Calculated properties

At the r2SCAN + Landauer transport level, Al solutes at the symmetric Σ7 (21-30)[0001] tilt boundary in hcp Ru (substitutional solute on the Ru site, 1.64 atoms nm⁻²) (remark: this method missed its lab check on pure metals' clean boundaries; may not be converged) shows a specific resistance added to the clean boundary's of 0.127 fΩ m², a specific resistance of 0.702 fΩ m², a mean electron reflection probability of 50.7 % and a Landauer conductance per area of 0.7225 ×10¹⁵ S/m².
At the r2SCAN + Landauer transport level, C solute occupying an interstitial site at a Σ75 (3 -4 0)/(2 -11 10) asymmetric boundary in bcc Mo, θ = 52.2° (position 42 in the MLIP stability order of 140 sites (most stable = 1), coverage of 0.67 solute atoms per nm²) (remark: this method missed its lab check on pure metals' clean boundaries) shows a specific resistance added to the clean boundary's of 0.030 fΩ m², a specific resistance of 0.975 fΩ m², a mean electron reflection probability (incident from the (3 -4 0) grain) of 53.8 %, a mean electron reflection probability (incident from the (2 -11 10) grain) of 53.1 % and a Landauer conductance per area of 0.5482 ×10¹⁵ S/m².